When CuTa2S4 (P3m1) is calculated with r2SCAN, the magnetic moment is 0.00 μB/atom.
When CsSb₂S₄ (P1̄) is calculated with G₀W₀@r2SCAN (with r2SCAN's spin-orbit coupling added), the computed direct bandgap E_g,dir (G0W0 with SOC) is 2.52 eV and the computed difference between the direct and fundamental band gaps (G0W0+SOC) is 0.40 eV.
We ran r2SCAN on Ti₁₆OsC₈As₇ (P6̄m2) and found that its formation energy per atom is -0.90 eV per atom.
When YIn(AsO₄)₂ (I4̄m2) is calculated with r2SCAN (on a learned potential's structures, which DFT didn't relax again where its forces were small, with any size correction from that potential's own relaxations), the 3D migration barrier of interstitial H is 0.633 eV.
We ran r2SCAN, for its lowest face on ScHfSn (P4/nmm) and found that its surface energy γ is 0.79 J/m^2 and its work function is 3.55 eV.
We ran r2SCAN+U on TiV3O9 (C2/m) and found that its calculated density is 3.69 g/cc and its formation energy ΔE_cp relative to the most competing phases is 46 meV per atom.
When Sm₂Pd₅Cu₅ (Pmmm) is calculated with r2SCAN, the formation energy per atom is -0.50 eV per atom.
We ran r2SCAN on the Bi₂SeS₂(1 0 0) surface (Pnma) and found that its ionization potential (IP) is 5.75 eV.
We ran DD-r2SCANH with spin-orbit coupling on AgRhS2 (R3m) and found that its smallest vertical gap relative to the band gap E_g, both from DD-r2SCANH is 0.18 eV.
We ran r2SCAN on Cu₃NbTe₂S₂ (Cmm2) and found that its cell volume per atom is 23.5 Å^3/atom.
We ran HSE06 on B2C18O4F12 (P21/c) and found that its computed minimum direct band gap is 1.94 eV.
When SrCu₄Si₂ (Cmmm) is calculated with r2SCAN, the calculated density is 6.02 g/cc, the formation energy ΔE_cp relative to the most competing phases is 54 meV per atom, the cohesion energy is 4.05 eV per atom and the electronic DOS g(E_F) is 0.35 per eV per atom.
When the Ruddlesden-Popper strontium orthotitanate(0 1 0) surface is calculated with r2SCAN, the surface energy per unit area is 1.14 J/m^2.
We ran the study of adsorption in HSE06+D4 (starting from r2SCAN+rVV10's structures) on the BiAuTe(1 0 0) surface (C2/m) and found that its HSE06+D4 adsorption energy of hydrogen is 0.39 eV, its HSE06+D4 adsorption energy of chlorine is -0.66 eV and its HSE06+D4 adsorption energy difference (H minus Cl) is 1.05 eV.
When barium azide (P2₁/m) is calculated with r2SCAN, the elastic shear modulus is 12 GPa and the Young's modulus (Y) is 34 GPa.
We ran r2SCAN+rVV10 on Sc₃Ir₂In₃ (P6̄2m) and found that its calculated density is 9.20 g/cc, its formation energy ΔE_cp relative to the most competing phases is 13 meV per atom, its cohesion energy is 5.22 eV per atom and its electronic DOS g(E_F) is 0.59 per eV per atom.
We ran r2SCAN+rVV10 on the HgInPSe(011̄8) surface (R3m) and found that its surface energy per unit area is 0.58 J/m^2.
We ran r2SCAN+rVV10 on the Sr₂Sn(0 1 0) surface (Pnma) and found that its semilocal ionisation potential IP = E_vac − E_V is 3.09 eV and its semi-local DFT electron affinity (EA) is 2.64 eV.
We ran the study of a defect in DD-RSH-CAM (in r2SCAN+rVV10's lattice) on an Oᵢ center in Ag₂ZnSiTe₄ (I4̄) and found that its DD-RSH-CAM acceptor ionisation energy of the defect, measured from the valence band edge is 1.38 eV and its deepest defect level from the nearest band edge (DD-RSH-CAM) is 0.57 eV.
We ran r2SCAN+rVV10 on wurtzite indium nitride (P6₃mc) and found that its elongation of the Wulff shape is 1.21, its flatness of the crystal's equilibrium form is 1, its largest {hkl} Wulff area fraction is 37 %, its Wulff-averaged surface energy is 1.813 J/m^2, its E_f of a 5 nm nanoparticle is 0.073 eV per atom and its sphericity of the equilibrium crystal shape is 0.94.
We ran r2SCAN on the Ba₅ScO₆(0 0 1) surface (C2/m) and found that its vacuum work function is 2.55 eV.
When PaZnGe2 (P4/mmm) is calculated with r2SCAN, the mean formation energy of a set of vacancies is 1.31 eV.
We ran r2SCAN on the Er₂Al(0 1 3) surface (Pnma) and found that its surface energy per unit area is 1.16 J/m^2.
We ran r2SCAN on the ordered Mg₂.₅Cd₀.₀₆₂₅Zn₀.₄₃₇₅N₂(2 1 1) surface (Imm2) and found that its surface energy per unit area is 1.50 J/m^2.
We ran r2SCAN+rVV10 on CsLiZnTe₂ (I4̄m2) and found that its bulk modulus K is 25 GPa.
We ran r2SCAN on the Nb₃V₅(0 0 1) surface (Cmmm) and found that its DFT-r2SCAN adsorption energy of atomic oxygen is -2.144 eV.
We ran the study of adsorption in HSE06+D4 (starting from r2SCAN's structures) on the Ca₄Ag₃In(112̄0) surface (R3̄m) and found that its HSE06+D4 adsorption energy of sulfur is -2.31 eV.
We ran r2SCAN on Er₂RhAl₄Ge₂ (I4/mmm) and found that its cell volume per atom is 18.7 Å^3/atom.
When a N_O center in Cd₄OS₃ (Pmn2₁) is calculated with the study of a defect (r2SCAN, against HSE06's band edges), the defect formation energy E_f (E_F at midgap, most favorable chemical potentials) is 3.13 eV.
When the MoRh₂(1 1 3) surface (Pnma) is calculated with r2SCAN, the vacuum work function is 4.78 eV.
When manganese tetraboride (Pnnm) (non-spin-polarized) is calculated with r2SCAN, the formation energy per atom is -0.21 eV per atom.
We ran G₀W₀@HSE06 on LiNiSnO4 (Imma) (start: HSE06) and found that its E_g (G0W0/HSE06) is 2.58 eV, its smallest direct QP gap between same-spin bands from one-shot GW on HSE06 is 2.90 eV, its splitting between majority- and minority-spin conduction band edges in HSE06-based G0W0 is 0.85 eV and its splitting between majority- and minority-spin valence band edges in HSE06-based G0W0 is 0.74 eV.